HSE06 predicts that NpZrO4 [I41/amd] has an E$_{form}$ of -3.57 eV/atom.

r2SCAN+U predicts that CdFeInTiO6 [Pmn21] has a net spin moment of 0.00 μB/atom.